Calculated properties

r2SCAN+U predicts that CoMn2O4 [I41/amd] (remark: the magnetic order is undecided) has a net magnetic moment of 0.00 μB per atom. Experimentally, CoMn2O4 (spinel) has a saturation moment per atom of 0.014 μB (4 K).

HSE06 gives LiCu3ZnSi2S7 [P1] a net magnetic moment of 0.00 μB per atom.

PBEsol predicts that Y₂C (diyttrium carbide) [R-3m] has a net magnetic moment of 0.13 μB per atom.

r2SCAN predicts that Ca13Al14 [C2/m] has a net magnetic moment of 0.00 μB per atom.

HSE06 gives PaLaO₄ [I4₁/amd] a net magnetic moment of 0.00 μB per atom.

r2SCAN predicts that AlZnPS [Pca2₁] has a net magnetic moment of 0.00 μB per atom.

r2SCAN predicts that WTa₈N₉ [R3m] has a net magnetic moment of 0.00 μB per atom.

PBEsol predicts that LuZrCo2Si2 [P21/m] has a net magnetic moment of 0.00 μB per atom.

r2SCAN predicts that W₂TaAs [P4/nmm] has a net magnetic moment of 0.00 μB per atom.

r2SCAN+rVV10 gives Sr4Hf3Si(BO3)8 [R-3] a net magnetic moment of 0.00 μB per atom.

r2SCAN+rVV10 gives Zn₄Te₃Se [P-43m] a net magnetic moment of 0.00 μB per atom.

r2SCAN gives Sr3Al2As4 [C2/c] a net magnetic moment of 0.00 μB per atom.

r2SCAN+D4 gives TaS5 [P21/m] a net magnetic moment of 0.00 μB per atom.

r2SCAN gives CoFeTi [Imma] a net magnetic moment of 0.90 μB per atom.

r2SCAN gives Al₁₄Ca₁₁O₃₂ [C2] a net magnetic moment of 0.00 μB per atom.

r2SCAN gives In₃Ir₃Ge₄ [Im-3m] a net magnetic moment of 0.00 μB per atom.

r2SCAN predicts that LaBa₂O₃ [Immm] has a net magnetic moment of 0.00 μB per atom.

r2SCAN predicts that Ir₂CeBa₃O₉ [P6₃/mmc] has a net magnetic moment of 0.00 μB per atom.

r2SCAN+rVV10 gives MgLu₃As₃Te [P-3m1] a net magnetic moment of 0.00 μB per atom.

r2SCAN predicts that Zn₁₈ScLa₁₇Si₁₈ [P-6m2] has a net magnetic moment of 0.06 μB per atom.

r2SCAN predicts that Fe5CoGe6 [P2/m] has a net magnetic moment of 0.00 μB per atom.

r2SCAN+rVV10 predicts that NbOF₃ (niobium oxytrifluoride) [Imm2] has a net magnetic moment of 0.00 μB per atom.

r2SCAN+rVV10 gives CsBa3(CN2)(N3)F4 [Cmme] a net magnetic moment of 0.00 μB per atom.

r2SCANh gives SrSiP₂ [P2₁2₁2₁] a net magnetic moment of 0.00 μB per atom.

r2SCAN predicts that SrSiO₃ (strontium metasilicate) [P-1] has a net magnetic moment of 0.00 μB per atom.

r2SCAN gives Lu16Zr15HO52(BO3) [Pm] a net magnetic moment of 0.00 μB per atom.

r2SCAN predicts that Fe₃MnN₄ [Pmc2₁] has a net magnetic moment of 0.12 μB per atom.

r2SCAN+rVV10 gives SnZn₂SiN₄ [Pc] a net magnetic moment of 0.00 μB per atom.

r2SCAN gives FePt2Zn [P4/mmm] a net magnetic moment of 0.93 μB per atom.

r2SCAN predicts that Zn₆PtRu₂ [I4/mmm] (remark: the magnetic order is undecided) has a net magnetic moment of 0.08 μB per atom.

r2SCAN+rVV10 gives SnRb₅O₃ [C2/m] a net magnetic moment of 0.00 μB per atom.

r2SCAN gives Ca₂Rb₃SbO₆ [C2/m] a net magnetic moment of 0.00 μB per atom.